strontium platinum antimonide (SrPtSb) (P-6m2, hexagonal); r2SCAN; average volume per atom: 26.9 Å³ per atom
CdHgZn2Se4 (P3m1), +2% biaxial strain in the (0001) plane; PBEsol; strain-induced change in total energy: 5.393 meV atom⁻¹; average of the two in-plane principal stresses (tension taken as positive): 1.771 GPa
Nb2AsP (Imm2, orthorhombic), +2% biaxial strain in the (100) plane; r2SCAN (remark: doubtful: the k-mesh, or the interpolation on it, may be too coarse); mean magnitude of the group velocity on the Fermi surface: 3.704 10⁵ m/s
aluminum chloride (Al5Cl9) (R-3c, rhombohedral), at 6 GPa; r2SCAN; theoretical minimum direct band gap: 2.267 eV
tantalum molybdenum selenide (TaMoSe4), two-dimensional (2D) nanosheet; PBE; formation energy per atom: -0.73 eV/atom
Al4TeSe2S (P3m1, trigonal); GW (G₀W₀@PBE); theoretical energy band gap: 1.41 eV
Sc3AlB2N6 (Amm2); rev-vdW-DF2; calculated density: 3.228 g/cm³; mean NN distance: 1.711 angstrom; length of lattice vector a: 5.378 angstrom; lattice parameter b: 2.897 angstrom; unit-cell parameter c: 17.66 angstrom; average Sc-site bond length (3 nearest neighbors): 2.026 angstrom
zinc tin selenide (ZnSnSe2) (Pm, monoclinic); MACE-MPA-0 (machine-learned potential); frequency of the lowest Γ-point optical mode (negative values denote imaginary frequencies): 52.07 cm⁻¹
HfGeO4 (P-4m2); PBEsol; theoretical minimum direct band gap: 1.031 eV
titanium molybdenum carbide (Ti4MoC5) (R-3m, rhombohedral); rev-vdW-DF2; electronic density of states near the Fermi level (within about 0.2 eV): 0.258 states/eV per atom
lanthanum aluminum oxide (LaAl3O6) (R3, rhombohedral); PBE+D3; electron band mass: 0.39 m_e
α-silver orthovanadate; revTPSS; electron band mass: 1.22 m_e
SnSi3O8 (Cmmm), +2% biaxial strain in the (001) plane, other dimensions held; rigid-ion Morse (force field); strain-induced change in total energy: 12.72 meV atom⁻¹; average of the two in-plane principal stresses (tension taken as positive): 10.34 GPa
cesium titanium selenide (Cs4TiSe4) (P-43m, cubic); LDA; theoretical minimum direct band gap: 2.129 eV
TiSiC2 (P3m1, trigonal), at 6 GPa; LDA; electron band mass: 0.88 m_e
KLiH2S2 (P-4m2, tetragonal), at 16 GPa; BLYP; theoretical energy band gap: 1.40 eV
niobium aluminum nitride (NbAlN2) (P-3m1, trigonal), +1.2% biaxial strain in the (0001) plane; PBEsol; electronic density of states near the Fermi level (within about 0.2 eV): 0.277 states/eV per atom
antifluorite magnesium silicide; SevenNet-l3i5 (machine-learned potential); formation energy per atom: -0.10 eV/atom [experiment: formation enthalpy = -63.59 kJ/mol (cubic)]
Ti3Hf2C2N3 (Imm2, orthorhombic); MACE-MPA-0 (machine-learned potential); frequency of the lowest Γ-point optical mode (negative values denote imaginary frequencies): 116.1 cm⁻¹
Li8Ni2Ge3 (R-3c); PBE; length of lattice vector a: 7.224 angstrom; unit-cell parameter c: 24.41 angstrom
GaAl2BN4 (Fmm2, orthorhombic); PBE; average volume per atom: 9.6 Å³ per atom
Al4P2AsSb (R3m, rhombohedral); PBE; frequency of the lowest Γ-point optical mode (negative values denote imaginary frequencies): 50.63 cm⁻¹
SnSe, sheet; HSE03; IP: 4.31 eV
InGaSe2 (R3m); PBE+D3; elastic stiffness coefficient c33: 36.37 GPa; elastic stiffness coefficient c44: 9.93 GPa
WTa3S7Se (P3m1, trigonal); PBE; theoretical energy band gap: 0.00 eV
cesium sodium niobium oxide (CsNaNb2O6) (P4/mmm, tetragonal); r2SCAN (remark: doubtful); hole conductivity effective mass (directional harmonic mean): 0.997 m_e
tantalum niobium carbide (TaNb3C4) (R-3m, rhombohedral); MACE-MPA-0 (machine-learned potential); elastic stiffness coefficient c44: 219.5 GPa; VRH Poisson's ratio: 0.271; longitudinal wave speed c_L in a polycrystal: 8.013 km/s; aggregate shear-wave velocity V_S: 4.493 km/s; Debye temperature (elastic): 662.0 K
CuPt-type InGaAs2, +1.2% biaxial strain in the (0001) plane; PBEsol; frequency of the lowest Γ-point optical mode (negative values denote imaginary frequencies): 47.62 cm⁻¹
Si5Ge3Sn2 (R3m), -1.2% uniaxial strain along [0001]; PET-MAD-S 1.6 (machine-learned potential); average volume per atom: 23.6 Å³ per atom
Li-Ag-Sn compound Li3Ag3Sn2 (Pmm2, orthorhombic); PBE; frequency of the lowest Γ-point optical mode (negative values denote imaginary frequencies): 70.52 cm⁻¹
orthorhombic TiNiSi; PBEsol; first-shell Si bond distance (max.): 2.610 angstrom
monoclinic cadmium orthotellurate, -1.5% biaxial strain in the (010) plane; PBEsol; average volume per atom: 12.4 Å³ per atom